Within PBEsol, Ag$_{8}$Si (space group C2/m, #12) is found to have a cell volume per atom of 16.4 Å^3/atom.

ZrTiAg$_{8}$ (space group C2/m, #12) was studied in PBEsol (remark: doubtful: it relaxed to a cell whose proportions differ from the given one's by over 8%), where its cell volume per atom equals 17.0 Å^3/atom.

MgZn$_{2}$Te$_{3}$ (space group Cmc2$_{1}$, #36) was studied in PET-OMat-S (machine-learned potential), where its cell volume per atom equals 31.2 Å^3/atom.

Within MACE-MPA-0 (machine-learned potential), Ag$_{2}$Cu$_{5}$ (space group I4/mmm, #139) is found to have a cell volume per atom of 13.8 Å^3/atom.

Within PBEsol, La$_{3}$Fe$_{2}$B$_{2}$N$_{3}$ (space group I4/mmm, #139) is found to have a cell volume per atom of 13.8 Å^3/atom.

BaCdTiSe$_{4}$ (space group P2$_{1}$/m, #11) was studied in PET-OMat-S+D3(BJ) (machine-learned potential), where its cell volume per atom equals 27.6 Å^3/atom.

ZrMoCr$_{2}$C$_{2}$ (space group P4mm, #99) was studied in HSE06, where its cell volume per atom equals 11.6 Å^3/atom.

Within PBEsol, Y5SbBi4 (space group I4/m) is found to have a cell volume per atom of 30.0 Å^3/atom.

WPd$_{4}$ (space group I4/m, #87) was studied in EAM (force field), where its cell volume per atom equals 15.5 Å^3/atom.

Within PET-OMat-S (machine-learned potential), Zr$_{2}$TiNi$_{4}$Si$_{4}$ (space group Imm2, #44) is found to have a cell volume per atom of 13.9 Å^3/atom.

Within SevenNet-l3i5 (machine-learned potential), In$_{2}$AsBi (space group I$\bar{4}$2d, #122) is found to have a cell volume per atom of 34.6 Å^3/atom.

MgIn2S2Te2 (space group C2) was studied in PET-OMat-S (machine-learned potential), where its cell volume per atom equals 31.6 Å^3/atom.